First-principles data

Calculations on RaV12S16 (space group Cm) with r2SCAN yield a V/N of 18.2 Å^3/atom. Calculations on Hf2BiP (space group R3m) with r2SCAN yield an interband imaginary permittivity ε″ at 3 eV of 14 and an interband imaginary permittivity ε″ at 5 eV of 12.